DFT results

compound, space group, system, theory, remark, result
low-density a-InGaZnO4 (ρ = 5.24 g/cm³), -, "Zn atom (bonded to 4 O; 2.91 Å from the defect) at interstitial H (charge -1; as H on metal; nearest metals Zn at 1.7 Å, Zn at 1.8 Å, Zn at 2.9 Å, In at 3.0 Å and Ga at 3.6 Å)", r2SCAN, "not checked against measurements; a learned potential made the glass; usually not the lowest form at this charge; includes a lasting rearrangement of the glass; without the cell's charged background, about 0.2 eV higher per unit of positive charge; with the core hole its sign may differ", initial-state Zn 1s core-level binding energy shift relative to the Zn average in the defect-free film -0.24 eV; initial-state Zn 1s core-level binding energy shift relative to the same atom in the defect-free structure -0.09 eV
m-hafnium oxide, -, "substitutional nitrogen on the oxygen site adjacent to the copper interstitial (N(O)–Cu(i)), in its lowest form at each charge", r2SCAN, the supercell may bias an open shell's anisotropy; not checked against measurements, "formation energy shift per percent of tensile biaxial (001) strain, q = +1, at EF = EV -156 meV/%; slope of defect formation energy vs. tensile strain, uniaxial stress along [100], charge +1, Fermi level at the valence band edge -73 meV/%"
gas-phase reaction Hf(CH3O)(MeCp)2(CH3) + cyclo[NHSiH2NHSiH2] → Hf(cyclo[NSiH2NHSiH2])(CH3O)(MeCp)2 + CH4, -, second reactant: a molecular model of a silazane ring of two Si; surface modeled: silicon nitride, ωB97X-D3(BJ), a structure keeps a stray imaginary mode, H–N interatomic distance for the bond undergoing reaction in the second reactant 1.00 Å; Mayer bond index for the H-N bond that reacts in the second reactant 0.96
GeBrI⁺ + I + 2e⁻ channel in electron ionization of gaseous GeBrI2, -, -, PBE0-D3(BJ)//ωB97X-D3(BJ), not checked against measurements, thermochemical threshold Eth(0 K) 10.29 eV
TiN(111) with NH adsorbed at full coverage in the would-be N positions of the next layer, -, "H2 adsorbed, 0.93 nm² cell", r²SCAN+rVV10, -, "change in the cell's dipole moment on adsorption (positive if its positive end points outward) -0.01 e Å; Φ(with adsorbate) − Φ(without adsorbate) 0.01 eV; ZPVE contribution to the adsorption energy 0.05 eV; harmonic entropy change of adsorption, ΔS_ads(250 °C, 1 bar) -71 J/(mol K)"
amorphous Ta2O5 with 4.7 OH per nm², -, "HfCl4 adsorbed on a full inhibitor layer of trimethoxy(propyl)silane (bound by Si(nPr)(OMe)3 + H* → SiC5H13O2* + CH4O; 1.6 per nm²), 1.27 nm² cell", transition-state theory on ωB97M-V//r²SCAN+rVV10, not checked against measurements; one patch of a glass that a learned potential made; the slab has a lower form; with estimated vibrations, "Ea(molecular desorption, 250 °C) in the Arrhenius rate law 1.50 eV; base-10 logarithm of the rate constant for desorption of the intact molecule in s⁻¹ at 150 °C -0.8; base-10 logarithm of the rate constant for desorption of the intact molecule in s⁻¹ at 250 °C 2.6; base-10 logarithm of the rate constant for desorption of the intact molecule in s⁻¹ at 350 °C 5.0"
2H-aluminum nitride, -, "substitutional barium on the aluminum site (Ba(Al)), charge -1, no free-carrier scattering, averaged over directions", HSE06 (partly with r²SCAN force constants) + T-matrix and Boltzmann transport, "the same calculation in r2SCAN missed its lab check on dopants that give free carriers; the defect's scattering is probably a little low; from a small supercell, whose images affect the defect strongly", "lattice heat conductivity for 1 × 10¹⁷ defects per cubic centimetre at 300 K 336 W m-1 K-1; lattice thermal conductivity (LTC) with 1 × 10^18 defects/cm^3 at T = 300 K 314 W m-1 K-1; phononic thermal conductivity at 300 K with 1 × 10¹⁹ defects per cubic centimetre 237 W m-1 K-1; lattice thermal conductivity κL (300 K, 1e20 defects/cm³) 99.8 W m-1 K-1; phonon thermal conductivity at 300 K and a defect density of 1 × 10²¹ cm⁻³ 25.2 W m-1 K-1"
copper dialuminide (CuAl2), "I4/mcm, tetragonal", "free-standing wire, 1.35 nm across and running along [001],, 48 atoms per repeat, as Al32Cu16, 300 K, current along the wire", RPBE on rescaled r²SCAN geometries, not checked against measurements; partly reconstructed from the ideal cut, G_ball 7.09 G₀; ballistic electrical conductance divided by cross-section area 0.367 ×10¹⁵ S/m²; area-normalized ballistic conductance relative to bulk 0.325; ratio of electrical conductivity to that of the bulk for a common constant relaxation time 0.156